Simulation summary

Crystal, Case, Method, Remark, Orientationally averaged ε∞
"tetragonal (P42/nmc) phase of HfO₂ doped with La on 6.25% of cation sites, with 1.56% of the O sites vacant for charge compensation", "-3% biaxial strain relative to the polar phase's (001) plane, lowest-energy orientation for this phase, one Hf₃₀La₂O₆₃ SQS cell", LDA, "not checked against measurements; the tetragonal cell is distorted, and is tetragonal only on average", 5.20
"tetragonal HfO₂ (P42/nmc) doped with nitrogen on 3.12% of the anion sites, charge-balanced by oxygen vacancies on 1.56% of the O sites", "clamping: polar-phase (111) plane at +2% biaxial strain, orientation: lowest in energy for this phase, cell: Hf₃₂O₆₁N₂", LDA, "not checked against measurements; the tetragonal cell is distorted, and is tetragonal only on average", 5.24
tetragonal P42/nmc ZrO₂ with Al substituting 3.12% of the cation sites and F substituting 1.56% of the anion sites, "σ = 0, single SQS configuration, Zr₃₁AlO₆₃F", LDA, not checked against measurements, 5.50
P42/nmc tetragonal ZrO₂ containing 12.5% lanthanum and 12.5% tantalum on the metal sites, "σ = 0, single SQS configuration, Zr₂₄La₄Ta₄O₆₄", LDA, "not checked against measurements; the tetragonal cell is distorted, and is tetragonal only on average", 5.55
polar o-HfO₂ with 12.5% of the cations replaced by Gd and 3.12% of the O sites left vacant as compensation, "σ = 0, single SQS configuration, Hf₂₈Gd₄O₆₂", HSE06, not checked against measurements, 4.31
ZrO₂ with the monoclinic P21/c structure and dual cation substitution by Gd (3.12%) and Ta (3.12%), "σ = 0, single SQS configuration, Zr₃₀GdTaO₆₄", LDA, not checked against measurements, 5.31
"Ce-doped t-ZrO₂ (P42/nmc, 9.38% Ce on cation sites)", "σ = 0, single SQS configuration, Zr₂₉Ce₃O₆₄", LDA, not checked against measurements, 5.84
polar orthorhombic (Pca21) ZrO₂ with Ca on 3.12% of the cation sites and Mo on 3.12% of the cation sites, "σ = 0, single SQS configuration, Zr₃₀CaMoO₆₄", r2SCAN, not checked against measurements, 5.10
Fe-substituted m-phase Hf₀.₅Zr₀.₅O₂ (P21/c) with a Fe cation fraction of 6.25% and a compensating O-vacancy fraction of 1.56%, "σ = 0, single SQS configuration, Hf₁₅Zr₁₅Fe₂O₆₃", r²SCAN+rVV10, not checked against measurements, 4.81
"tetragonal (P42/nmc) phase of HfO₂ doped with Mg on 3.12% of cation sites, with 1.56% of the O sites vacant for charge compensation", "-1% biaxial strain relative to the polar phase's (111) plane, lowest-energy orientation for this phase, one Hf₃₁MgO₆₃ SQS cell", LDA, "not checked against measurements; the tetragonal cell is distorted, and is tetragonal only on average", 5.10
tetragonal (P42/nmc) ZrO2 with Gd on 12.5% of the cation sites and compensating vacancies on 3.12% of the O sites, "clamped to the polar phase's (111) plane at 0% biaxial strain, in its own lowest orientation, one quasi-random Zr28Gd4O62 cell", r²SCAN+rVV10, "not checked against measurements; the tetragonal cell is distorted, and is tetragonal only on average", 4.96
"La,F-codoped monoclinic ZrO₂ (P21/c) with La on 12.5% of cation sites and F on 6.25% of anion sites", "σ = 0, single SQS configuration, Zr₂₈La₄O₆₀F₄", r2SCAN, not checked against measurements, 4.64
"tetragonal (P42/nmc) phase of ZrO₂ doped with Gd on 6.25% of cation sites, with 1.56% of the O sites vacant for charge compensation", "-2% biaxial strain relative to the polar phase's (111) plane, lowest-energy orientation for this phase, one Zr₃₀Gd₂O₆₃ SQS cell", LDA, not checked against measurements, 5.53
"tetragonal (P42/nmc) phase of ZrO₂ doped with Sr on 3.12% of cation sites, with 1.56% of the O sites vacant for charge compensation", "0% biaxial strain relative to the polar phase's (001) plane, lowest-energy orientation for this phase, one Zr₃₁SrO₆₃ SQS cell", LDA, not checked against measurements, 5.47
"polar orthorhombic (Pca21) HfO2 with Y on 6.25% of the cation sites, Ti on 3.12% of the cation sites and compensating vacancies on 1.56% of the O sites", "stress-free, one quasi-random Hf29Y2TiO63 cell", r²SCAN+rVV10, not checked against measurements, 4.72
Sm-substituted m-phase Hf₀.₅Zr₀.₅O₂ (P21/c) with a Sm cation fraction of 6.25% and a compensating O-vacancy fraction of 1.56%, "σ = 0, single SQS configuration, Hf₁₅Zr₁₅Sm₂O₆₃", r2SCAN, not checked against measurements, 4.63